Computed values

RPBE gives VPtSi (F-43m) a density of states within about 0.2 eV of the Fermi energy of 0.799 states/eV per atom, an average band velocity magnitude at EF of 1.610 10⁵ m/s, a spin polarization near the Fermi level of 99.90 % and a maximum site-projected spin moment of 1.135 Bohr magnetons.
LDA+SOC predicts that a (0001) surface slab of Mg3Au (about 8 Å thick) has a density of states within about 0.2 eV of the Fermi energy of 0.393 states/eV per atom.
PBE predicts that the (110) facet of Hf2Ta3 (C2/m) (8.8 Å film) has a density of states within about 0.2 eV of the Fermi energy of 1.316 states/eV per atom.
PBE+D3(BJ) predicts that a sheet of TlGaSeTe (R3m) (2 layers) has a density of states within about 0.2 eV of the Fermi energy of 0.111 states/eV per atom.
vdW-DF predicts that the (001) facet of PdSi (Pmmn) (20.0 Å film) has a density of states within about 0.2 eV of the Fermi energy of 0.205 states/eV per atom.
LDA predicts that the (010) facet of TiMo2 (Fmmm) (4.6 Å film) has a density of states within about 0.2 eV of the Fermi energy of 1.562 states/eV per atom.
WC predicts that WC-type MoN (P-6m2) has a density of states within about 0.2 eV of the Fermi energy of 0.547 states/eV per atom and an average band velocity magnitude at EF of 6.267 10⁵ m/s.
PBE gives NbZrCN (P4/mmm) a density of states within about 0.2 eV of the Fermi energy of 0.360 states/eV per atom and an average band velocity magnitude at EF of 7.846 10⁵ m/s.
rev-vdW-DF2 gives the (110) facet of W (8.9 Å film) a density of states within about 0.2 eV of the Fermi energy of 0.709 states/eV per atom.
r²SCAN+SOC gives PTaC2 (R3m) a density of states within about 0.2 eV of the Fermi energy of 0.617 states/eV per atom and an average band velocity magnitude at EF of 2.708 10⁵ m/s.
LDA gives a (100) surface slab of Y2Ni2Ge (about 8 Å thick (on the ordered crystal's own axes), with Co for the outermost Ni) (remark: doubtful) a density of states within about 0.2 eV of the Fermi energy of 0.948 states/eV per atom.
r²SCAN+D3(BJ)-ATM predicts that the (100) facet of Nb2MoN3 (Cmcm) (8.8 Å film) has a density of states within about 0.2 eV of the Fermi energy of 0.600 states/eV per atom.
LDA predicts that a sheet of Ga2SbAs (P4mm) (3 layers) has a density of states within about 0.2 eV of the Fermi energy of 0.269 states/eV per atom.
PBEsol predicts that Rh2CdSn (Fm-3m) has a density of states within about 0.2 eV of the Fermi energy of 0.615 states/eV per atom and an average band velocity magnitude at EF of 3.794 10⁵ m/s.
PBE gives WMoGe2Si2 (Amm2) a density of states within about 0.2 eV of the Fermi energy of 0.152 states/eV per atom.
PBEsol predicts that the (110) facet of ZrTiSi4 (F222) (8.5 Å film) has a density of states within about 0.2 eV of the Fermi energy of 0.613 states/eV per atom.
In the lab, Co (phase not stated) shows an ordered moment of 1.71 μB (for Co, spin moment, 3d plus 4s, neutron diffraction). LDA predicts that dhcp Co (P63/mmc) has a density of states within about 0.2 eV of the Fermi energy of 0.981 states/eV per atom, an average band velocity magnitude at EF of 3.055 10⁵ m/s, a spin polarization near the Fermi level of -64.12 % and a maximum site-projected spin moment of 1.640 Bohr magnetons.
r2SCAN gives the (010) facet of Ti3SeS2 (Cm) (8.2 Å film) a density of states within about 0.2 eV of the Fermi energy of 0.633 states/eV per atom.
PBE predicts that the (100) facet of FeNiB2 (Pmn21) (6.1 Å film) (remark: doubtful) has a density of states within about 0.2 eV of the Fermi energy of 0.574 states/eV per atom.
PBEsol predicts that the (100) facet of costibite CoSbS (7.2 Å film) has a density of states within about 0.2 eV of the Fermi energy of 0.745 states/eV per atom.
PBE gives a (10-10) surface slab of Al (about 7 Å thick, with Ni for the outermost Al) (remark: doubtful) a density of states within about 0.2 eV of the Fermi energy of 0.383 states/eV per atom.
PBE predicts that the (010) facet of Ca2WN2 (C2/m) (5.2 Å film) has a density of states within about 0.2 eV of the Fermi energy of 0.532 states/eV per atom.
PBEsol predicts that the (110) facet of CsCl-type CoFe (8.0 Å film) has a density of states within about 0.2 eV of the Fermi energy of 0.723 states/eV per atom, a spin polarization near the Fermi level of -57.26 % and a maximum site-projected spin moment of 2.890 Bohr magnetons.
r²SCAN+rVV10 gives a 2D form of TiMo3Te8 (Pm) (2 layers) a density of states within about 0.2 eV of the Fermi energy of 0.374 states/eV per atom.
RPBE predicts that the (110) surface of Fe3Sn (Fm-3m) (8.4 Å film) has a density of states within about 0.2 eV of the Fermi energy of 0.837 states/eV per atom, a spin polarization near the Fermi level of -50.54 % and a maximum site-projected spin moment of 2.570 Bohr magnetons.
PBEsol predicts that MnTiSb2 (P-3m1) has a density of states within about 0.2 eV of the Fermi energy of 0.759 states/eV per atom, an average band velocity magnitude at EF of 3.327 10⁵ m/s, a spin polarization near the Fermi level of 10.99 % and a maximum site-projected spin moment of 3.332 Bohr magnetons.
r2SCAN predicts that the (100) facet of RbHg2 (Imma) (10.6 Å film) has a density of states within about 0.2 eV of the Fermi energy of 0.532 states/eV per atom.
WC gives B20 PtAl (P213) a density of states within about 0.2 eV of the Fermi energy of 0.217 states/eV per atom.
PBEsol gives the (100) facet of monoclinic NaNiO2 (7.5 Å film) (remark: doubtful) a density of states within about 0.2 eV of the Fermi energy of 0.339 states/eV per atom and a spin polarization near the Fermi level of -60.10 %.
PBE predicts that the (100) facet of Hf2CSi (Pmn21) (4.8 Å film) has a density of states within about 0.2 eV of the Fermi energy of 0.757 states/eV per atom.
PBE gives the (001) facet of pyrite CuS2 (5.7 Å film) a density of states within about 0.2 eV of the Fermi energy of 0.815 states/eV per atom.
PBE predicts that the (110) facet of MgPb (P4/mmm) (7.8 Å film) has a density of states within about 0.2 eV of the Fermi energy of 0.588 states/eV per atom.